| crystal | symmetry | case | theory | remark | result |
|---|---|---|---|---|---|
| YMoN<sub>3</sub> | Ama2 | free holes | r2SCAN + SOC | The undoped crystal's own electrons and holes change the coefficient by 10 μV/K or more up to 10¹⁸ per cm³ at 900 K, and the second set's often at heavier doping and lower temperature too. Those values hang on the gap, and on giving electrons and holes the same relaxation time. r2SCAN usually makes a gap too narrow. HSE06 gives these bands a gap of 1.98 eV | peak τ-scaled power factor σS²/τ at room temperature 33 ×10¹⁰ W/(m K² s); peak τ-scaled power factor σS²/τ at 600 K 52 ×10¹⁰ W/(m K² s); peak τ-scaled power factor σS²/τ at 900 K 57 ×10¹⁰ W/(m K² s) |
| NO3Br | P212121 | holes | HSE06 + SOC | - | peak τ-scaled power factor σS²/τ at room temperature 5.8 ×10¹⁰ W/(m K² s); peak τ-scaled power factor σS²/τ at 600 K 17 ×10¹⁰ W/(m K² s); peak τ-scaled power factor σS²/τ at 900 K 24 ×10¹⁰ W/(m K² s) |
| Li4TiO4 | Cmcm | electrons | r2SCAN + SOC | The electrons are so heavy that they may hop rather than move in bands, which the calculation assumes | peak τ-scaled power factor σS²/τ at room temperature 8.8 ×10¹⁰ W/(m K² s); peak τ-scaled power factor σS²/τ at 600 K 9.8 ×10¹⁰ W/(m K² s); peak τ-scaled power factor σS²/τ at 900 K 8.6 ×10¹⁰ W/(m K² s) |
| tetragonal strontium titanium oxide | - | electron carriers | r2SCAN + SOC | - | peak τ-scaled power factor σS²/τ at room temperature 27 ×10¹⁰ W/(m K² s); peak τ-scaled power factor σS²/τ at 600 K 70 ×10¹⁰ W/(m K² s); peak τ-scaled power factor σS²/τ at 900 K 110 ×10¹⁰ W/(m K² s) |
| BiZnO<sub>2</sub>F | P4mm | electron carriers | HSE06 + SOC | - | peak τ-scaled power factor σS²/τ at room temperature 2.6 ×10¹⁰ W/(m K² s); peak τ-scaled power factor σS²/τ at 600 K 7.4 ×10¹⁰ W/(m K² s); peak τ-scaled power factor σS²/τ at 900 K 13 ×10¹⁰ W/(m K² s) |
| Hf<sub>2</sub>Pt<sub>2</sub>InSb | I-42d | electron carriers | r2SCAN + SOC | The undoped crystal's own electrons and holes change the coefficient by 10 μV/K or more up to 10¹⁸ per cm³ at 900 K, and the second set's often at heavier doping and lower temperature too. Those values hang on the gap, and on giving electrons and holes the same relaxation time. HSE06 gives these bands a gap of 1.10 eV | peak τ-scaled power factor σS²/τ at room temperature 13 ×10¹⁰ W/(m K² s); peak τ-scaled power factor σS²/τ at 600 K 31 ×10¹⁰ W/(m K² s); peak τ-scaled power factor σS²/τ at 900 K 51 ×10¹⁰ W/(m K² s) |
| As | Cmce | holes | HSE06 + SOC | - | maximum S²σ/τ at room temperature for abs(S) ≥ 100 μV/K 2.8 ×10¹⁰ W/(m K² s); maximum S²σ/τ at 600 K for abs(S) ≥ 100 μV/K 12 ×10¹⁰ W/(m K² s) |
| PO<sub>2</sub>F (phosphenic fluoride) | P2<sub>1</sub>2<sub>1</sub>2<sub>1</sub> | electron carriers | HSE06 + SOC | - | peak τ-scaled power factor σS²/τ at room temperature 3.2 ×10¹⁰ W/(m K² s); peak τ-scaled power factor σS²/τ at 600 K 8.7 ×10¹⁰ W/(m K² s); peak τ-scaled power factor σS²/τ at 900 K 16 ×10¹⁰ W/(m K² s) |